Compound  Symmetry  Case  Theory  Quadrupole coupling constant C<sub>Q</sub>(²⁷Al) [MHz]  Voronoi spin population of the atom [electrons]
AlN  -  B–Ca complex (B<sub>Al</sub>–Ca<sub>Al</sub>), charge 0, spin 1/2, about Cs symmetry, nucleus: Al with 4 N at 1.87 to 1.92 Å, 1.92 Å from the atom with the most spin  PBEsol on HSE06 geometries  4.56  0.003
α-Al<sub>2</sub>O<sub>3</sub>  R-3c  Y–Y complex (Y<sub>Al</sub>–Y<sub>Al</sub>), charge -1, spin 1/2, about C1 symmetry, nucleus: Al with 6 O at 1.81 to 1.99 Å, 4.73 Å from the atom with the most spin  PBEsol on HSE06 geometries  -4.58  0.010